At the harmonic transition-state theory on rev-vdW-DF2 level, the reaction C2H2* → 2 CH* on Ir(111) precovered with 16.5 Si per nm² (1.03 nm² cell) (remark: this method missed its lab check on clean surfaces' barriers; the surface itself rearranges; the layer has a lower arrangement that the search missed; the layer is metastable) shows a log10 of the forward rate constant in s⁻¹ (200 °C) of -6.2, a log10 of the forward rate constant in s⁻¹ (300 °C) of -2.8 and a log10 of the forward rate constant in s⁻¹ (400 °C) of -0.3.
At the scalar-relativistic r²SCAN level, the P + Ag system (two neutral atoms in free space) (lowest-lying state found, measured from the free-atom dissociation limit) (remark: not checked against measurements) shows an interaction energy (0.6 Å apart) of 747.3 eV, an interaction energy (0.7 Å apart) of 457.6 eV, an interaction energy (0.8 Å apart) of 283.2 eV, an interaction energy (0.9 Å apart) of 170.9 eV, an interaction energy (1 Å apart) of 104.1 eV and an interaction energy (1.1 Å apart) of 64.48 eV.
At the ωB97M(2)//PBE0-D3(BJ) level, the gas-phase reaction B(NEtMe)3 + H2O → B(NEtMe)2(OH) + HNEtMe (remark: not checked against measurements; the barrier from the reactants' complex may be much higher) shows an activation enthalpy at 298 K (one step, from separated reactants) of 102.8 kJ/mol.
According to r²SCAN-D4//ωB97X-D3(BJ), gaseous Co(CO)2(NO)(N2) (name: dicarbonyl(dinitrogen)(nitrosyl)cobalt) (remark: not checked against measurements; an electronic state is unsure) has an anion vertical detachment energy (the anion is in loosely held pieces) of 2.29 eV.
At the transition-state theory on r²SCAN+rVV10 level, the reaction [C4H9S]* + Mo(MeCp)(CO)2(NO) → [C4H9S]Mo(MeCp)(CO)(NO)* + CO (Mo(MeCp)(CO)2(NO) = dicarbonyl(methylcyclopentadienyl)(nitrosyl)molybdenum) at a full inhibitor layer of butanethiol (bound by BuSH → C4H9S* + ½ H2; 5.9 per nm²), less one molecule per cell, on clean Mo(110) surface (A = 1.54 nm², P = 10 Pa) (remark: not checked against measurements; from a constrained structure, not a true saddle; the top may be a constrained point on the way into the layer; with estimated vibrations) shows a log10 of the prefactor of the reaction from the adsorbed state in s⁻¹ (250 °C) of 12.1 and a log10 of the rate constant of the reaction from the adsorbed state in s⁻¹ (250 °C) of -8.5.
According to r²SCAN+rVV10, a top La atom (originally bonded to 9 F) carrying 1 CH3COO (the surface has 1 F fewer) on (0001)-oriented LaF3 surface (lateral cell area of 1.33 nm²) has a Bader charge of the La atom of 2.39 e, a total Bader charge of the ligands of -0.77 e, an outward displacement of the La atom of 0.10 Å, a length of the La atom's shortest bond to the surface of 2.41 Å and a number of the La atom's remaining bonds to the surface of 8.
According to r²SCAN+rVV10, wurtzite Zn0.67Mg0.33O with Ge on 2.08% of the cation sites and compensating vacancies on 2.08% of the cation sites (stress-free, one quasi-random Zn30Mg16GeO48 cell) has a density of 4.704 g/cm³, an effective polar phonon frequency (perpendicular to c) of 430 cm-1 and an effective polar phonon frequency (along c) of 390 cm-1.
According to DD-RSH-CAM, the Au interstitial in rutile TiO2 [P42/mnm] (remark: a lower state may be missing; spin-orbit coupling matters here, and is left out; less sure for a partly filled d or f shell; a charge may not be stable; this method missed its lab check) has a transition level above valence band (+3/+2) of 2.21 eV, a transition level below conduction band (+3/+2) of 1.87 eV, a transition level above valence band (+2/+1) of 2.26 eV and a transition level below conduction band (+2/+1) of 1.82 eV.
At the RPBE//rev-vdW-DF2 level, a (001)-oriented Ni2Si surface [Pnma] (outer planes as cut: Ni/Ni/Si/Ni at depths of 0.0/0.9/1.2/1.9 Å, axes: 5.0 × 3.7 × 7.0 Å) (remark: not checked against measurements) shows a work function of 4.2 eV. Measurements on Ni2Si (Pnma) find a work function of 4.94 eV.
According to r²SCAN with semicore states, an In atom (bonded to 5 O at 2.12 to 2.16 Å) (the lower in coupling of 2 such) in amorphous multicomponent oxide with In, Ga and Zn cations in a mole ratio of 4:2:3 (undefected host, quenched structure no. 6) (remark: such values missed their lab check, which had only other elements; a learned potential made the glass) has a quadrupole coupling C_Q of ¹¹⁵In of -143 MHz.
According to rev-vdW-DF2, *SiFI2 → *SiI2 + *F on t-WSi2(112) (tetragonal phase, Si-terminated) (remark: this method missed its lab check; the surface itself rearranges) has an activation barrier from the adsorbed reactant of 0.90 eV.
At the PBEsol level, Mn migration by the vacancy mechanism in hcp Ru [P63/mmc] (path: the lowest for long-range travel, on Ru's site, paired with a vacancy of Ru) shows a migration barrier of 2.04 eV.
According to CCSD(T)//ωB97X-D3(BJ), the gas-phase dissociative electron attachment e⁻ + BMe(NH2)2 → B(NH2)2⁻ + CH3 (remark: not checked against measurements) has a thermochemical threshold energy at 0 K of 4.30 eV.
At the r²SCAN+rVV10 level, Mn single atom on defective free-standing graphene with one C vacancy (adatom at its binding site) (remark: this method missed its lab check) shows a distance from the sheet's mid-plane of 1.17 Å.
At the ωB97M-V//r²SCAN+rVV10 level, the etch step *In + *OH + HF(g) + H2O(g) → *In-F + H2O(g) + H2O(g) (HF turning OH into H2O, with H2O as the proton's relay, with its F going to In) on amorphous InGaZnO4 (6.9 OH/nm²) (lateral cell area of 1.16 nm²) (remark: not checked against measurements; one patch of a glass that a learned potential made; the surface is metastable, as it has a lower form) shows a co-adsorption energy of both molecules before reaction (negative if bound) of -1.54 eV, a reaction energy (from the separated reactants to the separated products) of -0.44 eV, a reaction energy (from the separated reactants to the adsorbed products, before desorption) of -1.60 eV and a desorption energy of both gaseous products of 1.16 eV.
At the r²SCAN+rVV10 with PBEsol's Born charges and ε∞ level, anatase TiO2 with 4 Y for Ti and 2 O vacancies in 8 formula units (lowest arrangement found, stress-free, space group C2/c, the ideal anatase cell's axes a ≤ b, single domain at 0 K and fixed strain) (remark: this method missed its lab check; the anatase cell is probably only metastable; the anatase cell is partly reconstructed) shows a lowest principal static permittivity of 10.8, a middle principal static permittivity of 11.0 and a highest principal static permittivity of 17.5.
According to PBEsol, non-polar orthorhombic (Pbcn) HfO2 with Gd on 6.25% of the cation sites and Ta on 6.25% of the cation sites (stress-free, one quasi-random Hf28Gd2Ta2O64 cell) (remark: not checked against measurements) has a shortest edge of the pseudocubic cell of 4.931 Å, a middle edge of the pseudocubic cell of 5.205 Å and a longest edge of the pseudocubic cell of 5.716 Å.
According to HSE06, the N-for-O substitution in amorphous In-Zn oxide with 1 In to every 2 Zn (site: O, original bond lengths: O–Zn 1.95 and 1.98 Å, O–In 2.17 and 2.28 Å) (remark: a learned potential made the glass; not checked against measurements, and a related check on crystals missed; one site in one model) has a reaction energy of filling the O vacancy (negative if favourable) (from ½N2, charge 0 when empty and -1 when filled, Fermi level at the conduction band minimum) of 1.50 eV and a reaction energy of filling the O vacancy (negative if favourable) (from ½N2, charge +2 when empty and -1 when filled, Fermi level at the conduction band minimum) of 3.45 eV.
According to r²SCAN, an O atom (of a hydroxyl; neighbours In at 2.24 Å (which has 6 O), In at 2.27 Å (6 O); H at 0.985 Å; 0.99 Å from the defect) at interstitial H (charge -1; as a hydroxyl; nearest metals In at 2.6 Å, In at 2.7 Å, In at 3.0 Å, In at 3.1 Å and In at 3.2 Å) in In2O3 in the amorphous state (remark: not checked against measurements; a learned potential made the glass; it may ionize in a larger cell; metals trap two of the electrons, and in HSE06 such forms are almost never as stable as charge +1; includes a lasting rearrangement of the glass; without the cell's charged background, about 0.2 eV higher per unit of positive charge; with the core hole its sign may differ) has an initial-state O 1s binding-energy shift (relative to its element's mean in the defect-free film) of 0.71 eV and an initial-state O 1s binding-energy shift (relative to the same atom without the defect) of 1.16 eV.
At the rev-vdW-DF2//r²SCAN+rVV10 level, the reaction HfI2* + F* + SiI4(g) → HfI3* + SiFI3(g) at a top Hf atom (originally bonded to 6 F) on HfF4 (amorphous) (lateral cell area of 1.39 nm²) (remark: not checked against measurements; a state may be metastable; one site of one small amorphous model) shows a reaction energy of the ligand's uptake of 0.13 eV.
At the PBEsol on HSE06 geometries level, Ga-site Pt in GaN (charge 0, spin 3/2, about C3v symmetry, nucleus: Pt with 4 N at 2.09 to 2.10 Å, part of the defect and with the most spin) shows a net spin on the atom (in its Voronoi cell) of 1.400 electrons.
At the transition-state theory with Eckart tunneling on ωB97M-V//ωB97X-D3(BJ) level, the gas-phase ligand-exchange reaction MoI4 + SiH2Cl2 → MoClI3 + SiH2ClI (remark: not checked against measurements) shows a log10 of the rate constant in cm³ molecule⁻¹ s⁻¹ (100 °C, high-pressure limit) of -26.8, a log10 of the rate constant in cm³ molecule⁻¹ s⁻¹ (200 °C, high-pressure limit) of -24.2, a log10 of the rate constant in cm³ molecule⁻¹ s⁻¹ (300 °C, high-pressure limit) of -22.5 and a log10 of the rate constant in cm³ molecule⁻¹ s⁻¹ (400 °C, high-pressure limit) of -21.2.
According to HSE06 on r²SCAN geometries, an In atom (neighbours O at 2.11, 2.13, 2.16, 2.19 and 2.21 Å; nearest metal Zn at 3.17 Å; 2.5 Å from the defect) at interstitial H (charge +1; as a hydroxyl; nearest metals Zn at 2.5 Å, In at 2.5 Å, Ga at 2.6 Å, Zn at 2.7 Å and Zn at 3.0 Å) in amorphous multicomponent oxide with In, Ga and Zn cations in a mole ratio of 5:1:6 (remark: such values missed their lab check, which had only other elements; a learned potential made the glass; includes a lasting rearrangement of the glass) has a quadrupole coupling C_Q of ¹¹⁵In of 300 MHz and a field-gradient asymmetry η of 0.14.
According to PBEsol on r²SCAN+rVV10 geometries, a capacitor at V = 0 (film: wurtzite Ga0.67Sc0.33N (0001), both electrodes: TiN (111) with N termination) (single-domain film of 8 cation layers, zigzag-chain ordering of the minority cation, abrupt interfaces, rocksalt TiN coherently strained to the film) (remark: the same calculation in r2SCAN+rVV10 missed its lab check; includes any change in the interface's bonding) has a change in the electron barrier on polarization switching (pointing away from the electrode minus toward it) of 0.54 eV.
According to r²SCAN + Boltzmann transport with a constant mean free path, IrTe2 [C2/m] (structure optimized with r2SCAN, axes chosen so that a > c > b) (remark: this method missed its lab check; so anisotropic that a polycrystal's value can lie far from the mean) has an apparent carrier density from the size of the mean Hall coefficient at 295 K of 1.82 ×10²² cm⁻³ and a Hall mobility at 295 K per nm of mean free path of 0.598 cm²/(V s).
At the optB86b-vdW on r²SCAN geometries level, Si on Ta's site in Ta2N [P-31m] (remark: not checked against measurements) shows a solution energy (against bulk Si and bulk Ta) of 2.92 eV.
According to r²SCAN, a Zn atom (bonded to 5 O; 3.92 Å from the defect) at interstitial H (charge +1; as a hydroxyl; nearest metals Zn at 2.4 Å, Ga at 2.4 Å, In at 2.4 Å, Ga at 2.8 Å and In at 2.8 Å) in amorphous multicomponent oxide with In, Ga and Zn cations in a mole ratio of 1:2:1 (remark: such values missed their lab check; a learned potential made the glass) has a quadrupole coupling C_Q of ⁶⁷Zn of -16.7 MHz and a field-gradient asymmetry η of 0.72.
At the HSE06 level, C on Si's site near the interface of nitrided SiO2 on the polar faces of 4H-SiC (5.8 Å into the 4H-SiC from interface 1, the Si face, (0001), of 4H-SiC against nitrided SiO2, at a site bonded to 4 C) (remark: one site in one model; one charge is only metastable; this method missed its lab check; includes rebonding) shows a vertical level above valence band of 4H-SiC (charge +1 to 0) of 1.40 eV, a relaxation energy after the vertical transition (charge +1 to 0) of 1.50 eV and a mass-weighted displacement ΔQ between the charge states (+1/0) of 3.3 amu^½ Å.
According to HSE06, tetragonal (P42/nmc) Hf0.5Zr0.5O2 co-doped with Al on 6.25% and Si on 3.12% of the cation sites, with compensating vacancies on 1.56% of the O sites (0 GPa, Zr15Hf14Al2SiO63 quasirandom supercell, single configuration) (remark: the same calculation in r2SCAN+rVV10 missed its lab check; the tetragonal cell is distorted, and is tetragonal only on average) has a mean static permittivity (at fixed strain) of 31.7, a lowest principal static permittivity (at fixed strain) of 19.7, a middle principal static permittivity (at fixed strain) of 33.6 and a highest principal static permittivity (at fixed strain) of 41.9.
At the r²SCAN+rVV10 level, the etch step *Hf + *OH + HF(g) + NH3(g) → *Hf-F + H2O(g) + NH3(g) (HF turning OH into H2O, with NH3 as the proton's relay) on hydroxylated monoclinic HfO2(-111) with 2.3 terminal OH, 2.3 bridging OH and 2.3 H2O per nm² (lateral cell area of 1.31 nm²) (remark: the saddle covers only a later part of the step) shows a lower bound on the transition state's imaginary frequency of 298 cm-1.
According to scalar-relativistic r²SCAN, the Sb + Au system (two neutral atoms in free space) (lowest electronic state identified) has a highest occupied orbital energy (1.5 Å apart) of -5.43 eV, a highest occupied orbital energy (1.6 Å apart) of -5.30 eV, a highest occupied orbital energy (1.8 Å apart) of -5.19 eV, a highest occupied orbital energy (2 Å apart) of -5.21 eV, a highest occupied orbital energy (2.2 Å apart) of -5.30 eV and a highest occupied orbital energy (2.4 Å apart) of -5.42 eV.
According to detailed balance with unit sticking on optB88-vdW//rev-vdW-DF2, cyclo[CH(SiH3)CHCHCHCH] adsorbed on Si-terminated C49-TiSi2(021) (axes a < c < b) (remark: the same calculation in rev-vdW-DF2 missed its lab check on binding energies) has a log10 of the desorption rate constant in s⁻¹ (200 °C) of 4.6, a log10 of the desorption rate constant in s⁻¹ (300 °C) of 7.5 and a log10 of the desorption rate constant in s⁻¹ (400 °C) of 9.4.